HZO [Pc], fluorine atom occupying an oxygen lattice site next to a titanium atom occupying a hafnium lattice site, polar orthorhombic phase, Hf and Zr in alternate (001) planes, charge 0, spin 1/2, on the O site with 2 Hf and 1 Zr at a mean 2.11 Å, about C1 symmetry, nucleus: Zr with 7 O at 2.04 to 2.25 Å, 3.35 Å from the atom with the most spin
functional: DD-PBE0 on HSE06 geometries
remark: hardly checked against measurements for such a metal; the isotropic part lacks core polarization
Zr-91 spin-dipolar hyperfine constant A_dip (A∥ = A_iso + 2A_dip): 0.29 MHz

aqueous oxidation of the Si-Si bond of SiH(NH2)2-SiH3 (a cluster model of silicon-rich nitride) by peracetic acid, stepwise oxidation mechanism, 3 additional explicit waters, etchant concentration 1 mol/L
functional: LC-ωPBE-D3(BJ)/SMD//B3LYP-D4
remark: this method missed its lab check; the change with temperature is unreliable
log₁₀(k_TST/s⁻¹) per bond (80 °C, [etchant] = 1 M): 6.0

CCCC(CF₂)O* → CCCC(CF)O* + F*, Al/Cu-terminated η2-CuAl(001), axes b < c < a
functional: harmonic transition-state theory on RPBE//rev-vdW-DF2
remark: the surface itself rearranges; the saddle has no imaginary mode on a rigid slab; the saddle is mainly another motion than the bond's breaking
log10 of the reverse reaction rate per site in s⁻¹ at unit coverages and 300 °C: -4.3

zincblende gallium(III) arsenide, beryllium atom occupying a gallium lattice site next to an oxygen atom occupying an arsenic lattice site, energetically preferred configuration in each charge state
functional: DD-r²SCAN
defect relaxation volume for q = 0: -24.8 Å3
formation energy sensitivity to equibiaxial tensile strain in the (001) plane for the defect with charge 0, ∂E_form/∂ε: 133 meV/%
dE_f/dε for uniaxial stress ∥ [110] (ε > 0 in tension, q = 0, min. over orientations): 21 meV/%
highest slope of formation energy vs. tensile strain among defect orientations, uniaxial stress along [110], charge 0: 110 meV/%

amorphous InGaZnO_x (In/Ga/Zn molar ratio 2/1/3), Zn atom (bonded to 4 O at 1.94 to 2.08 Å), quenched structure 3, no defects
functional: r²SCAN with semicore states
remark: such values missed their lab check; a learned potential made the glass
⁶⁷Zn NQCC (C_Q): 19.9 MHz

SiO₂(101) (α-cristobalite, 4.9 single silanols/nm²), band of the bend of CH bonded to two C (mixed with the skeletal bend at C bonded to two C and Si; the 7th highest in wavenumber of 8 such; one mode per cell) at the reacting site after the step O-H* + SiPh(OMe)3 → O-SiPh(OMe)2* + MeOH, cell area 1.6 nm²
functional: DFT-PBEsol
remark: not checked against measurements; another conformer than in r2SCAN+rVV10; the product may have lower forms; rough, from few k-points
infrared intensity per cell, sum of the two in-plane polarizations: 28 km/mol

rutile SnO2 [P42/mnm], Al on Sn's site next to Sb on Sn's site, charge +1, spin 1/2, about C1 symmetry, nucleus: Al with 6 O at 1.85 to 2.12 Å, part of the defect, 2.12 Å from the atom with the most spin
functional: DD-PBE0 on HSE06 geometries
remark: the isotropic part lacks core polarization
isotropic hyperfine parameter a for ²⁷Al: -11.9 MHz
axial part b of the aluminum-27 hyperfine interaction (A∥ = A_iso + 2b): 0.92 MHz

ring-opening step cyclo[CCHCHCHCHCH]* -> CHCHCHCHCCH* on the W(110) surface
functional: rev-vdW-DF2
C–C separation in the transition state of the bond undergoing scission: 1.99 Å
magnitude of the imaginary vibrational wavenumber at the saddle point, slab kept rigid: 382 cm-1
q_Bader(ads) at the TS: -1.67 e
zero-point energy correction to the forward activation energy: -0.10 eV

the reaction H2* → 2 H* on Rh(111) precovered with 7.9 NH per nm², 1.01 nm² cell
functional: r²SCAN+rVV10//rev-vdW-DF2
remark: the same calculation in rev-vdW-DF2 missed its lab check on clean surfaces' barriers; the layer rearranges into a higher form than its reference, and a lower one may exist; the slab's lower magnetic state isn't used
Ea from the adsorbed reactant: 0.16 eV
activation barrier for the back reaction starting from separately adsorbed products: 0.47 eV
energy of the activated complex relative to the reactant in the gas phase: 0.04 eV

wurtzite gallium(III) nitride [P6₃mc], cadmium atom occupying a gallium lattice site next to a manganese atom occupying a gallium lattice site, charge 0, spin 3/2, about Cs symmetry, nucleus: N with 1 Mn at 1.79 Å, 2 Ga at 1.96 Å and 1 Cd at 2.26 Å, 1.79 Å from the atom with the most spin
functional: r²SCAN on HSE06 geometries
remark: in a test radical the isotropic part was over 25% off the all-electron value
a_iso(¹⁴N): -3.14 MHz
¹⁴N anisotropic hyperfine constant b (A∥ = a + 2b): -1.45 MHz

clean (111) surface of iridium, Cl atom (in Cl4W; bonded to W) of the adsorbed product of the step WCl5 → WCl4* + Cl*, surface coverage 0.98 nm⁻²
functional: r²SCAN ΔSCF on r²SCAN+rVV10 geometries
remark: its lab check passed, but had no case like this; the product may have lower forms
binding energy of the Cl 2p3/2 photoemission line (zero at the Fermi level, calibrated using one measured line): 198.09 eV

HfO2/SiO2 on Si(001) (model 2), O atom (bonded to 2 Si at 1.63 to 1.64 Å with an angle of 151°; 2.0 Å from the defect's centre; 0.1 Å into the Si from the Si/SiO2 interface at the channel's lower face) at a Si dangling bond (backed by two Si and one O) with added F (charge 0; at the Si/SiO2 interface at the channel's lower face) in a stack
functional: HSE06 ΔSCF
remark: atoms' shifts narrowly missed their lab check; one small model of the interface
defect-induced shift in the O 1s binding energy of the same atom: 0.16 eV